DFT results

formula; space group; method; remark; ΔH_f [eV per atom]
NbTa2Ge2Si4; C2; r2SCAN meta-GGA; doubtful: it includes the strain energy of another functional's geometry; -0.4
Ag2In; P6_3/mmc; DFT (PBEsol); -; 0.0